Simulation summary

| compound | space group | case | method | remark | ionization potential [eV] |
|---|---|---|---|---|---|
| rubidium antimonide RbSb | P212121 | (001) surface plane, 6.4 Å film | r2SCAN | - | 2.29 |
| cesium magnesium thallium telluride CsMgTlTe2 | C2/m | (010) surface plane, 9.4 Å film | optPBE-vdW | - | 4.45 |
| GeHgSe | P21/m | (100) surface plane, 11.8 Å film | SCAN+rVV10 | - | 4.51 |
| scandium selenide ScSe2 | - | two-dimensional crystal | r²SCAN+D3(BJ) | - | 6.36 |
| BeZn2Te3 | Imm2 | (100) surface, 6.3 Å film | PBEsol | - | 5.28 |
| tantalum tungsten nitride TaWN2 | P3m1 | (11-20) surface plane, 7.5 Å film | PBEsol | - | 3.73 |
| indium aluminum arsenide In4AlAs5 | I-4 | (100) surface plane, 19.0 Å film | HSE06 | - | 4.97 |
| magnesium cadmium zinc oxide MgCd2ZnO4 | C2/m | (010) surface plane, 7.9 Å film | r²SCAN+rVV10 | - | 4.83 |
| Pb7S2Se2Te3 | P-1 | (100) surface plane, 8.9 Å film | r2SCAN | - | 4.76 |
| arsenopyrite-type AsFeTe | - | (010) surface plane, 9.1 Å film | v2-sregTM | - | 5.15 |
| lithium manganese iridium oxide LiMnIrO6 | P312 | (11-20) surface plane, 5.0 Å film | PBEsol | doubtful | 6.52 |
| kaolinite Al2H4O9Si2 | - | two-dimensional crystal, 1 layer | r²SCAN+D3(BJ) | doubtful | 8.64 |
| beryllium zinc sulfide BeZnS2 | Cm | (11-20) surface plane, 5.4 Å film | PBEsol | - | 6.26 |
| BaCuAs | P213 | (001) surface, 9.9 Å film | HSEsol | - | 3.32 |
| InLaOSe2 | P4/nmm | (100) surface plane, 8.2 Å film | N12 | - | 4.39 |
| CdMn2Br6 | P-31m | sheet, 1 layer | HSE06 | - | 7.41 |